First-principles data

## HgZn4S3Se2 [I-4m2]
PET-MAD-S 1.6 (machine-learned potential) results
formation energy: -0.81 eV per atom